Calculated properties

With r2SCAN, we obtain for a (10-10)-oriented surface of GaAl2B3N6 in P31m, trigonal (4.3 Å thick) a mean nearest-neighbor separation of 1.575 angstrom, a separation of the film's two opposite outermost atomic planes of 3.139 angstrom and a shortest interatomic distance of 1.423 angstrom.
With LDA, we obtain for a neutral oxygen-site vacancy in RuScK2O6 in Fm-3m, cubic (40-atom supercell, referenced to the pure elements) (remark: doubtful: it includes the strain energy of another functional's geometry) a formation enthalpy of 2.3 eV.
With rVV10, we obtain for Sb13SeTe21 in R3, rhombohedral an a-axis lattice constant of 11.65 angstrom and a c-axis lattice parameter of 30.30 angstrom.
Calculations on the (11-20) surface of CaMn2Sb2 in P-3m1 (6.3 Å film) with LDA (remark: not the ground state; doubtful: it includes the strain energy of another functional's geometry) yield an E_surf of 0.8 J/m².